DFT results

compound  symmetry  method  result  measured
Sr6Co(CN2)2N3  P2_12_12  DFT-r2SCAN  rms displacement at 298 K (C, a) 0.095 Å; rms displacement at 298 K (C, b) 0.092 Å; rms displacement at 298 K (C, c) 0.117 Å; rms displacement at 298 K (N, a) 0.101 Å; rms displacement at 298 K (N, b) 0.116 Å; rms displacement at 298 K (N, c) 0.120 Å  -
B2 KCl  Pm-3m  r2SCAN and r2SCAN+rVV10  highest polar longitudinal frequency 212 cm-1  KCl (Fm-3m): zone-centre LO phonon = 214 cm⁻¹ (infrared reflectivity oscillator fit)